Compound	Symmetry	System	Method	Remark	Result
PbCd₃S₄ (010)	Cm	10.5 Å film	N12	-	E_vac − E_VBM 5.10 eV
YPt₂Al (112̄0)	P6₃/mmc	10.8 Å film	DFT-PBEsol	-	electron work function 4.01 eV
Bi2Sb2TeSe5	-	sheet	PBEsol+D3	-	conduction band minimum below the vacuum level 4.87 eV
Pt₃TeS₅	Cm	2D sheet, 1 layer	rVV10	-	cleavage energy Ecl 0.48 J m-2
Rh4PtGa5	P4/mmm	(110) surface, 8.3 Å film	DFT-HSE06	-	electron work function 4.74 eV
Pt₅Ni₄Cu	P4/mmm	-	DFT-r2SCAN	-	total magnetic moment per atom 0.55 μB/atom
Mg₂FeCo₃	R3̄m	point defect Zn(Co), 1 in 12	DFT-r2SCAN	doubtful: it includes the strain energy of another functional's geometry	substitutional energy -0.06 eV
Ru2NiAl3	P4/mmm	(110) surface, 8.4 Å film	WC	doubtful: it includes the strain energy of another functional's geometry	specific surface energy 2.41 J m-2